Calculated properties

According to DFT (r2SCAN), Sr2Ga7Si (P-4m2) has a nearest neighbours (Ga–Ga) of 2.52 Å, a nearest neighbours (Ga–Si) of 2.60 Å and a nearest neighbours (Sr–Ga) of 3.40 Å.